## InGaZnO4 (amorphous, quench rate = 270 K/ps), Ga atom (bonded to 4 O at 1.80 to 1.89 Å) (the lower in coupling of 2 such), quenched, defect-free, sample ID 5
r2SCAN with semicore states results
remark: such values missed their lab check; a learned potential made the glass
⁷¹Ga C_Q: 17.4 MHz